Calculated properties

HSE06 on r2SCAN+rVV10 geometries predicts that cation-deficient wurtzite AlN with 4.17% of cation sites vacant to compensate Si on 12.5% of cation sites (no applied stress, one quasirandom Al<sub>40</sub>Si<sub>6</sub>N<sub>48</sub> supercell, single-domain homogeneous reversal by way of the h-BN-type structure) (remark: not checked against measurements) has an activation barrier for ferroelectric switching of 219.6 meV per formula unit. DFT-PBEsol gives polar o-Hf<sub>0.5</sub>Zr<sub>0.5</sub>O<sub>2</sub> with 6.25% of the cations replaced by Gd and 1.56% of the O sites left vacant as compensation ((001) film with ε<sub>xx</sub> = ε<sub>yy</sub> = 0% in the film plane, one Hf<sub>15</sub>Zr<sub>15</sub>Gd<sub>2</sub>O<sub>63</sub> SQS supercell, homogeneous reversal via space group Pbcm, O atoms traversing the cation planes) (remark: not checked against measurements) an activation barrier for ferroelectric switching of 147.6 meV per formula unit, an E<sub>reversed</sub> − E<sub>initial</sub> (dopants fixed in place) of 3.5 meV per formula unit and a half the switched polarization along c of 66.3 μC cm⁻². HSE06 on r2SCAN+rVV10 geometries gives B-doped wurtzite Al<sub>0.67</sub>Sc<sub>0.33</sub>N with B on 16.7% of cation sites ((0001)-oriented film at -3% biaxial strain, single Al<sub>24</sub>Sc<sub>16</sub>B<sub>8</sub>N<sub>48</sub> special quasirandom structure, lowest unconstrained polarization-switching path found for 48 formula units) (remark: not checked against measurements; the path passes a structure below both polar states) an activation barrier for ferroelectric switching of 16.8 meV per formula unit. DFT-PBEsol predicts that wurtzite GaN with Sc on 50% of the cation sites ((0001) film at 0% biaxial strain, one quasi-random Ga24Sc24N48 cell, uniform polarization reversal through the layered hexagonal structure) (remark: not checked against measurements) has an activation barrier for ferroelectric switching of 157.8 meV per formula unit and an E<sub>reversed</sub> − E<sub>initial</sub> (dopants fixed in place) of 1.5 meV per formula unit. DFT (LDA) gives orthorhombic Pca2_1 HfO<sub>2</sub> with Al and Sc on 6.25% and 6.25% of the cation sites and compensating V_O on 3.12% of the O sites (0 GPa, one Hf<sub>28</sub>Al<sub>2</sub>Sc<sub>2</sub>O<sub>62</sub> quasirandom supercell, lowest of the unconstrained ferroelectric switching paths found, 32 formula units) (remark: not checked against measurements) an activation barrier for ferroelectric switching of 9.9 meV per formula unit. DFT-PBEsol predicts that C-alloyed polar Pca2₁ Hf<sub>0.5</sub>Zr<sub>0.5</sub>O<sub>2</sub> with C on 6.25% of cation sites (zero external stress, single Hf<sub>15</sub>Zr<sub>15</sub>C<sub>2</sub>O<sub>64</sub> SQS cell, concerted ferroelectric switching via tetragonal geometry) (remark: not checked against measurements; the tetragonal structure is distorted) has an activation barrier for ferroelectric switching of 92.6 meV per formula unit, an E<sub>reversed</sub> − E<sub>initial</sub> (dopants fixed in place) of -2.3 meV per formula unit and a half the switched polarization along c of 50.7 μC cm⁻². HSE06 on r2SCAN+rVV10 geometries predicts that polar orthorhombic (Pca21) HfO<sub>2</sub> with Gd on 6.25% of the cation sites and Ta on 6.25% of the cation sites (zero external stress, single Hf<sub>28</sub>Gd<sub>2</sub>Ta<sub>2</sub>O<sub>64</sub> SQS cell, concerted ferroelectric switching via tetragonal geometry) (remark: not checked against measurements) has an activation barrier for ferroelectric switching of 61.2 meV per formula unit. DFT-PBEsol predicts that wurtzite Al<sub>0.67</sub>Sc<sub>0.33</sub>N in which Be replaces 6.25% of the cations and 2.08% of the N sites are left vacant for charge compensation (0 GPa, one Al<sub>29</sub>Sc<sub>16</sub>Be<sub>3</sub>N<sub>47</sub> quasirandom supercell, lowest of the unconstrained ferroelectric switching paths found, 48 formula units) (remark: not checked against measurements) has an activation barrier for ferroelectric switching of 49.4 meV per formula unit. r2SCAN+rVV10 gives polar o-Hf<sub>0.5</sub>Zr<sub>0.5</sub>O<sub>2</sub> with 6.25% of the cations replaced by Sc and 1.56% of the O sites left vacant as compensation ((001)-oriented film at +2% biaxial strain, single Hf<sub>15</sub>Zr<sub>15</sub>Sc<sub>2</sub>O<sub>63</sub> special quasirandom structure, lowest unconstrained polarization-switching path found for 32 formula units) (remark: not checked against measurements; the path passes a structure below both polar states) an activation barrier for ferroelectric switching of 14.8 meV per formula unit. DFT-PBEsol predicts that polar o-HfO<sub>2</sub> with 6.25% of the cations replaced by La and 1.56% of the O sites left vacant as compensation (zero pressure, single Hf<sub>30</sub>La<sub>2</sub>O<sub>63</sub> SQS realization, uniform (no nucleation or domain walls) switching via Pbcm with through-plane O displacement past the cations) (remark: not checked against measurements) has an activation barrier for ferroelectric switching of 153.2 meV per formula unit, an E<sub>reversed</sub> − E<sub>initial</sub> (dopants fixed in place) of 5.3 meV per formula unit and a half the switched polarization along c of 66.5 μC cm⁻². DFT-r2SCAN gives polar o-Hf<sub>0.5</sub>Zr<sub>0.5</sub>O<sub>2</sub> with 18.8% of the cations replaced by Ga and 4.69% of the O sites left vacant as compensation (zero pressure, single Hf<sub>13</sub>Zr<sub>13</sub>Ga<sub>6</sub>O<sub>61</sub> SQS realization, uniform (no nucleation or domain walls) switching via Pbcm with through-plane O displacement past the cations) (remark: not checked against measurements) an activation barrier for ferroelectric switching of 170.9 meV per formula unit, an E<sub>reversed</sub> − E<sub>initial</sub> (dopants fixed in place) of -3.9 meV per formula unit and a half the switched polarization along c of 85.9 μC cm⁻². DFT (LDA) predicts that wurtzite GaN alloyed with Mg and Nb at 4.17% and 2.08% of the cation sites, respectively (0 GPa, one Ga<sub>45</sub>Mg<sub>2</sub>NbN<sub>48</sub> quasirandom supercell, lowest of the unconstrained ferroelectric switching paths found, 48 formula units) (remark: not checked against measurements) has an activation barrier for ferroelectric switching of 114.8 meV per formula unit. DFT-r2SCAN gives polar orthorhombic (Pca2_1) HfO<sub>2</sub>, Si on 6.25% of cation sites, dopants filling adjacent cation planes in turn, planes normal to the polar phase's c axis (free of stress, Hf<sub>30</sub>Si<sub>2</sub>O<sub>64</sub> per cell, coherent 180° polarization switching through the tetragonal (t) phase) (remark: not checked against measurements; the tetragonal structure is distorted) an activation barrier for ferroelectric switching of 22.0 meV per formula unit, an E<sub>reversed</sub> − E<sub>initial</sub> (dopants fixed in place) of 0.0 meV per formula unit and a half the switched polarization along c of 43.3 μC cm⁻². HSE06 on r2SCAN+rVV10 geometries predicts that Sr-doped wurtzite ZnO with Sr on 8.33% of cation sites (no applied stress, one quasirandom Zn<sub>44</sub>Sr<sub>4</sub>O<sub>48</sub> supercell, single-domain homogeneous reversal by way of the h-BN-type structure) (remark: not checked against measurements) has an activation barrier for ferroelectric switching of 137.6 meV per formula unit. DFT-r2SCAN predicts that polar o-Hf<sub>0.5</sub>Zr<sub>0.5</sub>O<sub>2</sub> with 3.12% of the cations replaced by Mg and 1.56% of the O sites left vacant as compensation (+3% biaxially strained (111) film, disorder represented by a single Zr<sub>16</sub>Hf<sub>15</sub>MgO<sub>63</sub> SQS, concerted polarization flip, polar and spacer layers exchanging roles) (remark: not checked against measurements; another path to the same state is lower) has an activation barrier for ferroelectric switching of 30.1 meV per formula unit. DFT (LDA) gives orthorhombic Pca2_1 HfO<sub>2</sub> with Gd and Sc on 3.12% and 3.12% of the cation sites and compensating V_O on 1.56% of the O sites (zero stress, single Hf<sub>30</sub>GdScO<sub>63</sub> SQS cell, homogeneous polarization switching with polar and spacer layers interchanged) (remark: not checked against measurements; the band's highest image may be no saddle; another path to the same state is lower) an activation barrier for ferroelectric switching of 139.7 meV per formula unit.